Simulation summary

crystal; symmetry; method; result
C13H12Cl2FeN3O3; P-1; r²SCAN+rVV10; "conduction-band density-of-states effective mass 14 mₑ; effective DOS N_c (T = 300 K) 1.3e+21 cm⁻³; gap to the next-higher conduction band in the same spin channel 0.16 eV; DOS effective mass m*_DOS (holes) 21 mₑ; 300 K effective density of valence-band states N_V 2.4e+21 cm⁻³; energy separation to the next valence band of the same spin 0.33 eV"
Cs2PaCl6; P-3m1; r²SCAN+rVV10; "conduction-band density-of-states effective mass 11 mₑ; effective DOS N_c (T = 300 K) 9.6e+20 cm⁻³; gap to the next-higher conduction band in the same spin channel 0.00 eV; energy offset to the CBM of the other spin channel 0.39 eV; DOS effective mass m*_DOS (holes) 19 mₑ; 300 K effective density of valence-band states N_V 2.1e+21 cm⁻³"
MgCoGe2O6; P-1; r²SCAN+U; "conduction-band density-of-states effective mass 0.37 mₑ; effective DOS N_c (T = 300 K) 5.6e+18 cm⁻³; gap to the next-higher conduction band in the same spin channel 1.02 eV; hole eff. mass 33 mₑ; DOS effective mass m*_DOS (holes) 16 mₑ; 300 K effective density of valence-band states N_V 1.6e+21 cm⁻³"
triclinic Hf₂ON₂; P1; DFT (r2SCAN); "conduction-band density-of-states effective mass 0.68 mₑ; effective DOS N_c (T = 300 K) 1.4e+19 cm⁻³; gap to the next-higher conduction band 0.59 eV; hole eff. mass 2.4 mₑ; DOS effective mass m*_DOS (holes) 3.8 mₑ; 300 K effective density of valence-band states N_V 1.8e+20 cm⁻³"
monoclinic KNa₂LiRh₂O₆; C2/m; DFT (r2SCAN); "conduction-band density-of-states effective mass 4.7 mₑ; effective DOS N_c (T = 300 K) 2.5e+20 cm⁻³; gap to the next-higher conduction band in the same spin channel 0.00 eV; hole eff. mass 2.9 mₑ; DOS effective mass m*_DOS (holes) 2.7 mₑ; 300 K effective density of valence-band states N_V 1.1e+20 cm⁻³"
LiNbO3-type lithium osmate; -; DFT (r2SCAN); "conduction-band density-of-states effective mass 1.8 mₑ; effective DOS N_c (T = 300 K) 6e+19 cm⁻³; gap to the next-higher conduction band in the same spin channel 0.46 eV; hole eff. mass 1.1 mₑ; DOS effective mass m*_DOS (holes) 4.4 mₑ; 300 K effective density of valence-band states N_V 2.3e+20 cm⁻³"
CsK2CoO2; I4/mmm; DFT (r2SCAN); "conduction-band density-of-states effective mass 3.3 mₑ; effective DOS N_c (T = 300 K) 1.5e+20 cm⁻³; gap to the next-higher conduction band in the same spin channel 0.00 eV; hole eff. mass 8.5 mₑ; DOS effective mass m*_DOS (holes) 15 mₑ; 300 K effective density of valence-band states N_V 1.4e+21 cm⁻³"
cubic K₂TbIO₆; Fm3̄m; DFT (r2SCAN); "conduction-band density-of-states effective mass 1.1 mₑ; effective DOS N_c (T = 300 K) 2.8e+19 cm⁻³; gap to the next-higher conduction band 3.38 eV; hole eff. mass 2.6 mₑ; DOS effective mass m*_DOS (holes) 9.5 mₑ; 300 K effective density of valence-band states N_V 7.3e+20 cm⁻³"
triclinic MgZn₂Mn₃O₈; P1; r²SCAN+U; "conduction-band density-of-states effective mass 3.2 mₑ; effective DOS N_c (T = 300 K) 1.4e+20 cm⁻³; gap to the next-higher conduction band in the same spin channel 0.21 eV; hole eff. mass 3.3 mₑ; DOS effective mass m*_DOS (holes) 5.3 mₑ; 300 K effective density of valence-band states N_V 3e+20 cm⁻³"
orthorhombic K₂PbF₄; Pbam; DFT (r2SCAN); "conduction-band density-of-states effective mass 1.7 mₑ; effective DOS N_c (T = 300 K) 5.5e+19 cm⁻³; gap to the next-higher conduction band 0.00 eV; hole eff. mass 4.7 mₑ; DOS effective mass m*_DOS (holes) 9.9 mₑ; 300 K effective density of valence-band states N_V 7.9e+20 cm⁻³"
monoclinic K₃LaU₂S₆; C2/m; r²SCAN+rVV10; "conduction-band density-of-states effective mass 0.58 mₑ; effective DOS N_c (T = 300 K) 1.1e+19 cm⁻³; gap to the next-higher conduction band in the same spin channel 0.45 eV; energy offset to the CBM of the other spin channel 0.32 eV; hole eff. mass 2.5 mₑ; DOS effective mass m*_DOS (holes) 6.5 mₑ"
Tutton salt K₂Zn(SeO₄)₂·6H₂O; -; DFT (r2SCAN); "conduction-band density-of-states effective mass 0.60 mₑ; effective DOS N_c (T = 300 K) 1.2e+19 cm⁻³; gap to the next-higher conduction band 0.62 eV; hole eff. mass 8.9 mₑ; DOS effective mass m*_DOS (holes) 6.9 mₑ; 300 K effective density of valence-band states N_V 4.6e+20 cm⁻³"
KAg2PS4; I-42m; DFT (r2SCAN); "conduction-band density-of-states effective mass 0.27 mₑ; effective DOS N_c (T = 300 K) 3.4e+18 cm⁻³; gap to the next-higher conduction band 1.75 eV; hole eff. mass 0.61 mₑ; DOS effective mass m*_DOS (holes) 0.59 mₑ; 300 K effective density of valence-band states N_V 1.1e+19 cm⁻³"
monoclinic Na₂PbUCl₈; P2/m; r²SCAN+U; "conduction-band density-of-states effective mass 17 mₑ; effective DOS N_c (T = 300 K) 1.7e+21 cm⁻³; gap to the next-higher conduction band in the same spin channel 0.47 eV; energy offset to the CBM of the other spin channel 1.06 eV; hole eff. mass 0.94 mₑ; DOS effective mass m*_DOS (holes) 2.6 mₑ"
orthorhombic NaIn₂I₃; Immm; r²SCAN+rVV10; "conduction-band density-of-states effective mass 0.65 mₑ; effective DOS N_c (T = 300 K) 1.3e+19 cm⁻³; gap to the next-higher conduction band 0.77 eV; hole eff. mass 0.47 mₑ; DOS effective mass m*_DOS (holes) 0.83 mₑ; 300 K effective density of valence-band states N_V 1.9e+19 cm⁻³"
tetragonal TbSF; P4/nmm; DFT (r2SCAN); "conduction-band density-of-states effective mass 0.43 mₑ; effective DOS N_c (T = 300 K) 7.2e+18 cm⁻³; gap to the next-higher conduction band 1.59 eV; hole eff. mass 0.65 mₑ; DOS effective mass m*_DOS (holes) 1.8 mₑ; 300 K effective density of valence-band states N_V 6.1e+19 cm⁻³"